DFT results

We ran PBEsol+D3(BJ) on the (100) surface of BaMgAg (I4/mmm) (4.7 Å film) and found that its E<sub>vac</sub> − E<sub>F</sub> is 2.59 eV.

We ran LDA on the (11-20) surface of NiBiTe (P3m1) (16.0 Å film) and found that its E<sub>vac</sub> − E<sub>F</sub> is 4.81 eV.

We ran PBEsol on the (10-10) surface of ScAuIn (P63/mmc) (8.3 Å film) and found that its E<sub>vac</sub> − E<sub>F</sub> is 3.26 eV.

When a (010) slab of Ag<sub>2</sub>ZnF<sub>5</sub> (Cmcm) (10.8 Å thick layer) is calculated with PBEsol, the E<sub>vac</sub> − E<sub>F</sub> is 7.10 eV.

When a (110) slab of La<sub>2</sub>O (P4/mmm) (5.1 Å thick layer) is calculated with HSE06, the E<sub>vac</sub> − E<sub>F</sub> is 2.31 eV.

When a (100) slab of Ni<sub>2</sub>ZrGe<sub>2</sub> (I4/mmm) (5.7 Å thick layer) is calculated with HSE06, the E<sub>vac</sub> − E<sub>F</sub> is 4.44 eV.

We ran PBEsol on a (10-10) slab of NiAs-type niobium monosulfide (P6<sub>3</sub>/mmc) (14.1 Å thick layer) and found that its E<sub>vac</sub> − E<sub>F</sub> is 4.27 eV.

We ran r2SCAN on a (100) slab of V<sub>6</sub>Mo (C2/m) (13.3 Å thick layer) and found that its E<sub>vac</sub> − E<sub>F</sub> is 4.01 eV.

When a (110) slab of indium(I) selenide (C2/m) (7.8 Å thick layer) is calculated with HSE06, the E<sub>vac</sub> − E<sub>F</sub> is 4.56 eV.

We ran LDA on a freestanding sheet of HfZrS<sub>2</sub>Te<sub>2</sub> (C2/m) (1 monolayer) and found that its E<sub>vac</sub> − E<sub>F</sub> is 5.28 eV.

When a (001) slab of Ra<sub>2</sub>AuO<sub>3</sub> (Immm) (13.4 Å thick layer) is calculated with r2SCAN+SOC, the E<sub>vac</sub> − E<sub>F</sub> is 1.29 eV.

We ran HSE06+D3(BJ) on a freestanding sheet of Zr<sub>3</sub>TaSe<sub>8</sub> (C2/m) (1 monolayer) and found that its E<sub>vac</sub> − E<sub>F</sub> is 5.09 eV.

We ran r2SCAN+D3(BJ)-ATM on a freestanding sheet of HfSTe and found that its E<sub>vac</sub> − E<sub>F</sub> is 4.98 eV.

We ran r2SCAN on a (11-20) film of CaLaPd4Ga2 (about 9 Å thick, with Mg for the outermost Ca) and found that its E<sub>vac</sub> − E<sub>F</sub> is 3.80 eV.

We ran PBEsol on a (100) slab of Ti<sub>4</sub>CuBi<sub>2</sub> (I4/mcm) (10.5 Å thick layer) and found that its E<sub>vac</sub> − E<sub>F</sub> is 4.16 eV.

When a (11-20)-oriented film of potassium hexafluoroiridate(V) (roughly 8 angstroms thick, using the ordered phase's crystallographic axes) is calculated with LDA, the E<sub>vac</sub> − E<sub>F</sub> is 7.37 eV.